DFT results

| formula | space group | case | theory | result |
|---|---|---|---|---|
| Al5P3BiSb | R3m, rhombohedral | +5.4% shear strain between [1-100] and [0001] | HISS | E_strained − E_unstrained 7.650 meV atom⁻¹; shear stress 1.866 GPa |
| NaAlSe2 | C2 | +2.4% uniaxial strain along [010], other dimensions held | MACE-MPA-0 (machine-learned potential) | E_strained − E_unstrained 1.519 meV atom⁻¹; uniaxial stress (tension positive) 0.538 GPa |